{"formula": "reaction Mo(Cp)* + H* → Mo* + CpH* on Mo/N-terminated β-Mo2N(001)", "xc": "harmonic transition-state theory on optB88-vdW//rev-vdW-DF2", "remark": "the same calculation in rev-vdW-DF2 missed its lab check on barriers; a lower minimum lies just before the saddle; only an estimate, as no saddle converged", "log10 of the site-normalized forward rate constant in s⁻¹ at unit coverages, 200 °C": -4.8, "log10 of the site-normalized forward rate constant in s⁻¹ at unit coverages, 300 °C": -1.8, "log10 of the site-normalized forward rate constant in s⁻¹ at unit coverages, 400 °C": 0.4}